{"formula": "PbNbSe₂", "sg": "P6̄m2", "xc": "r²SCAN+rVV10", "density [g/cm³]": 8.32, "cohesive energy [eV/atom]": 4.62, "states at Fermi level [per eV per atom]": 0.387}